Calculated properties

When tetragonal potassium mercury telluride K2HgTe2 in I4/mmm, No. 139 is calculated with HSE06, the theoretical least direct gap is 2.42 eV.